First-principles data

polar Pca2_1 Hf<sub>0.5</sub>Zr<sub>0.5</sub>O<sub>2</sub>(001) slab between two RuAl(110) electrodes held at the same potential, 8 cation planes thick, ordered alloy, CsCl-type RuAl strained to fit the film, abrupt single-domain model, polarization counted from cubic fluorite, with 1/2 O added and 1/2 H added for each outermost cation at its top interface, polarized toward the top interface
functional: r2SCAN+rVV10
remark: not checked against measurements
change in conduction band offset at the top electrode relative to the stoichiometric interface: 0.16 eV

a shorted capacitor of tetragonal (P4mm) BaTiO3 (001) between Pt(001) electrodes, 17 cation planes thick, ending in BaO, fcc Pt strained to fit the film, abrupt single-domain model, with La in place of all the outermost cations at its top interface, polarized away from the top interface, reached by spontaneous reversal from the opposite polarity
functional: RPBE on r2SCAN+rVV10 geometries
remark: not checked against measurements
shift of the top interface's electron barrier from the stoichiometric interface's (with the stoichiometric capacitor polarized the opposite way): 0.04 eV

short-circuited Pt(111)/wurtzite Al<sub>0.67</sub>Sc<sub>0.33</sub>N(0001)/Pt(111) capacitor, N = 8 cation planes, ordered alloy, minority cation in zigzag chains, fcc Pt strained to the film, abrupt monodomain model, Hf in all outermost cation sites at the top interface, polarization directed toward the bottom interface
functional: RPBE on r2SCAN+rVV10 geometries
remark: not checked against measurements
change in conduction band offset at the top electrode relative to the stoichiometric interface: 0.59 eV

ferroelectric o-phase (Pca21) HfO<sub>2</sub> (001) layer between two grounded Mo (110) contacts, 8 cation planes thick, bcc Mo strained to fit the film, abrupt single-domain model, polarization counted from cubic fluorite, with 1/2 N added for each outermost cation at its top interface, polarized toward the top interface
functional: LDA on r2SCAN+rVV10 geometries
remark: not checked against measurements
change in conduction band offset at the top electrode relative to the stoichiometric interface: -0.49 eV